First-principles data

According to PBEsol+DMFT, trigonal PdNiAgIn2 (P3m1) has a largest lasting magnetic moment of any d shell in the paramagnetic regime of 0.060 μ_B, an instantaneous d-shell moment (maximum over sites) of 0.943 μ_B and an effective mass enhancement of 1.138. According to r2SCAN meta-GGA, SbRh3 (Pm-3m) has a volume of 15.1 Å^3/atom. At the optB88-vdW level, tetragonal Cs4InF5 (I4) shows a CBM effective mass of 0.94 m_0. According to HSE06 hybrid DFT, monoclinic NaSe (C2/m) has an average distance from the Se site to the atoms in its nearest-neighbour shell of 2.397 Å. At the r2SCAN meta-GGA level, trigonal SrHfV2O8 (P-3m1) shows a CBM effective mass of 1.26 m_0. At the PET-MAD-S 1.6 (machine-learned potential) level, tetragonal AgInSiSe4 (I-4) shows a bulk modulus B_0 of 33 GPa. At the r2SCAN meta-GGA level, hexagonal La2Ni2GeSi (P-6m2) shows an elastic modulus C33 of 132.6 GPa, an elastic modulus C44 of 32.44 GPa, a Poisson's ratio (Voigt–Reuss–Hill average) of 0.354, a v_L (polycrystal) of 4.521 km/s, a S-wave velocity of the polycrystalline material of 2.151 km/s and a Debye characteristic temperature from elastic data of 261.4 K. According to rSCAN, cubic Ta2WRu (Fm-3m) has a mean carrier speed at the Fermi energy of 4.709 10⁵ m/s. At the PET-MAD-S 1.6 (machine-learned potential) level, monoclinic CsRbLi2BrCl3 (Cm) shows a ΔH_f of -2.12 eV per atom. According to HSE06 hybrid DFT, triclinic Zn2Ge2P2SbAs (P1) (+0.8% biaxial strain in the (001) plane) has a longest center-to-vertex distance in the Zn coordination polyhedron of 2.628 Å and a strain along the (001) plane normal of -0.739 %. According to HSE06 hybrid DFT, triclinic YCuMo2O8 (P-1) has a ΔH_f of -2.15 eV per atom. At the GGA-PBEsol level, tetragonal Ta2WMo (P4/mmm) shows a volume of 16.4 Å^3/atom. Experimentally, SrF2 (Fm-3m) has a = 5.804 Å (cubic, X-ray powder diffraction) and a density of 4.277 g/cm³ (fluorite, from X-ray cell). At the r2SCAN meta-GGA level, cubic SrF2 (started as fluorite) shows a lattice parameter along the a axis of 5.791 Å, a mass per unit volume of 4.297 g/cm^3, a mean nearest-neighbor separation of 2.507 Å and a d_min(Sr–any atom) of 2.507 Å. At the DFT-LDA level, Ru2Al3 (I4/mmm) (+2.25% shear strain between [100] and [001]) shows a density of states N(E) averaged over approximately E_F ± 0.2 eV of 0.284 states/eV per atom. At the GGA-PBEsol level, trigonal Y3C2 (P-3m1) shows an out-of-plane (c-axis) ρλ product of 126.4 10⁻¹⁶ Ω m². According to HSE06 hybrid DFT, trigonal AgLi2LaP2 (P-3m1) (+1.5% uniaxial strain along [0001]) has a theoretical minimum vertical band gap of 0.897 eV, an E_strained − E_unstrained of 1.493 meV atom⁻¹ and an axial stress under uniaxial loading (tensile positive) of 1.749 GPa.